Calculated properties

crystal & case & functional & remark & barrier to migrate 10 Å from its lowest site [eV] \\
\hline
interstitial Ag atom in amorphous SiOC with 9% C and no H & 0 charge state, average over supercells & r2SCAN+rVV10 on r2SCAN geometries & not checked against measurements; the glass is a bond-switching model; a lower path may be missing & 0.91 \\
one Ni interstitial in phosphorus-doped silica glass with one P per eight Si & +1 charge state, average over supercells & r2SCAN & not checked against measurements; the glass is a bond-switching model & 1.19 \\
Tl interstitial in a-Al$_{2}$O$_{3}$ & +1 charge state, average over supercells & DD-PBE0 on r2SCAN geometries & not checked against measurements; a learned potential made the glass; a lower path may be missing; the glass settles at the lowest site, which raises the barrier & 4.58 \\
an extra Mo atom in amorphous TiO2 & charge +6, mean over cells & PBEsol on r2SCAN geometries & not checked against measurements; a learned potential made the glass; a saddle is unconfirmed; a lower path may be missing & 3.76 \\
an extra Y atom in amorphous ZrO2 & charge +3, mean over cells & PBEsol on r2SCAN geometries & not checked against measurements; a learned potential made the glass; a lower path may be missing & 4.24 \\
Ir interstitial in a-Hf$_{2}$Si$_{2}$O$_{5}$N$_{2}$ & +1 charge state, average over supercells & HSE06 on r2SCAN geometries & not checked against measurements; a learned potential made the glass; a lower path may be missing & 3.31 \\
Ir interstitial in a-Si$_{2}$N$_{2}$O & 0 charge state, average over supercells & HSE06 on r2SCAN geometries & not checked against measurements; a learned potential made the glass; the guest binds to a flaw of the glass in some cells & 3.59 \\
Ag interstitial in a-TiO$_{2}$ & +1 charge state, average over supercells & PBEsol on r2SCAN geometries & not checked against measurements; a learned potential made the glass; a lower path may be missing & 1.33 \\